Simulation summary

According to DEVSIM, from AMSET on HSE06's bands, ScAs3S6 in R-3 has an on-state current of the n-type transistor of 271 μA/μm.
According to a transistor's simulation (drift-diffusion, with an input set by hand), YBi$_{3}$S$_{6}$ in R-3 (carriers: electrons, level: amset-hse06, length: 25, thickness: 8, oxide: 2, gates: 2, supply: 1.5, off: -16, permittivity: 32) (remark: with a chosen input; with a gap too narrow to bar tunnelling) has an on-state current of the n-type transistor of 105 μA/μm, a NMOS subthreshold slope of 85 mV per decade and a DIBL (n-type device) of 165 mV/V.
At the DEVSIM, from AMSET on r2SCAN's bands level, Hg$_{2}$BeTe$_{3}$ in Cmc2$_{1}$ (carriers: electrons, level: amset, length: 16, thickness: 5, oxide: 1, gates: 2, supply: 0.7, off: -8) shows an on-state current of the n-type transistor of 1318 μA/μm.
At the DEVSIM, from AMSET on HSE06's bands level, CuHgSI in Pna21 shows an on-state current of the n-type transistor of 495 μA/μm.